Computed values

According to r2SCAN on HSE06 geometries, the Y(Zr)–Y(Zr) pair in monoclinic zirconium(IV) oxide (charge -1, spin 1/2, about C1 symmetry, nucleus: Zr with 7 O at 2.06 to 2.24 Å, 2.12 Å from the atom with the most spin) (remark: this charge is never the stable one; the isotropic part lacks core polarization; in a test radical the isotropic part was over 25% off the all-electron value) has a ⁹¹Zr dipolar hyperfine term T (A∥ = a_iso + 2T) of 0.50 MHz.
According to HSE, W on Hf's site next to Y on Hf's site in HfZrO4 (space group Pc) (polar orthorhombic phase, Hf and Zr in alternate (001) planes, charge -1, spin 1, about C1 symmetry, nucleus: Zr with 7 O at 2.05 to 2.24 Å, 3.43 Å from the atom with the most spin) (remark: hardly checked against measurements for such a metal; the isotropic part lacks core polarization) has a ⁹¹Zr dipolar hyperfine term T (A∥ = a_iso + 2T) of -0.41 MHz.